CuMn₂Ge (space group No. 123), neutral Cu vacancy, 32-atom cell; DFT-r2SCAN; mean outward shift of the defect site's first shell of neighbours: -0.017 Å; largest shift of a host atom: 0.102 Å
SnZnSb₂ (space group No. 122), Re at the Zn position, 1 in 8; DFT-HSE06; calculated widest gap near the Fermi level: 0.346 eV; calculated gap between filled and empty levels: 0.000 eV [measured: undoped SnZnSb2 (chalcopyrite, I-42d): band gap 0.4 eV]
Al₄InPSb₄(100) slab (space group No. 82), 4.8 Å film; DFT-PBEsol; work function: 4.81 eV
Sc6SeS5 (space group C2/m), (010) surface, 11.0 Å film; DFT-r2SCAN; work function: 2.76 eV
Ir₂UGe₂(100) slab (space group No. 129), 4.1 Å film; DFT-r2SCAN (remark: not the ground state; doubtful); work function: 3.78 eV
GeAs₂, neutral Ge on the As site (site 4 of 4) in a sheet, 48-atom cell; WC (remark: doubtful: the moment doesn't fit the electron count, so bands are partly filled on this k-mesh); net spin moment of the cell: 0.500 μB; largest spin moment on one atom: 0.065 μB
AlTlPo₂(101) slab (space group No. 140), 10.7 Å film; SCAN+rVV10; electron affinity: 3.79 eV
B2 AlPd, Ga at the Pd position, 6.25% Ga; DFT-HSE06; density of states within about 0.4 eV of the Fermi level: 0.250 states/eV per atom
cinnabar (HgS), Ge at the S position, 1 in 12; r2SCAN+D3(BJ); substitution energy: 2.25 eV
Zn₂CdTe₃ (space group No. 20), Ga at the Zn position (site 2 of 2), 1 in 8; DFT-PBEsol (remark: doubtful: it relaxed to a cell whose proportions differ from the given one's by over 8%); substitution energy: 0.92 eV
Ag₄TeO₄S (space group No. 198), Pb at the Ag position (3-fold site), 1 in 16; DFT-PBEsol; substitution energy: -0.17 eV
orthorhombic LaGaO3 (space group Pnma), Ca substituting for La, 1 in 8; PET-OMat-S (machine-learned potential); substitution energy: 2.71 eV
AlZn₄Au₃Ca₂ (space group No. 115), neutral Zn vacancy (site 3 of 3), 30-atom cell, from the pure elements; PET-MAD-S 1.6 (machine-learned potential); formation energy: 0.71 eV
W₄Ti (space group No. 87); DFT-r2SCAN; density of states within about 0.2 eV of the Fermi level: 0.557 states/eV per atom
SnTe₅, (100)-oriented film, about 11 Å thick; DFT-r2SCAN; work function: 5.29 eV
spinel Ga₂ZnO₄ (space group No. 227); DFT-HSE06; calculated widest gap near the Fermi level: 4.387 eV; calculated gap between filled and empty levels: 4.387 eV
Al₁₂Ru(001) slab (space group No. 204), 3.7 Å film; DFT-HSE06 (remark: doubtful); work function: 4.09 eV
BaCu2Se2 (space group P-3m1), (11-20) surface, 4.2 Å film; DFT-HSE06; surface energy: 0.23 J/m²
ScLuLa₂O₆(112̄0) slab (space group No. 187), 3.8 Å film; DFT-PBEsol; electron affinity: 1.97 eV
NbAuAl (space group P63/mmc); DFT-r2SCAN; density of states within about 0.4 eV of the Fermi level: 0.633 states/eV per atom
AuPd₂Hf(110) slab (space group No. 123), 9.7 Å film; DFT-HSE06; density of states within about 0.2 eV of the Fermi level: 0.341 states/eV per atom
Cd₄Pt₂Ba (space group No. 136), Zn at the Cd position, 1 in 16; DFT-PBEsol; density of states within about 0.4 eV of the Fermi level: 0.363 states/eV per atom
Sn₃IrMn₂Sc₃ (space group No. 38); N12; formation energy: -0.50 eV per atom
CsCu2Cl2I (space group P21/m), neutral Cl interstitial, 24-atom cell; DFT-PBEsol (remark: doubtful); net spin moment of the cell: 0.330 μB; largest spin moment on one atom: 0.062 μB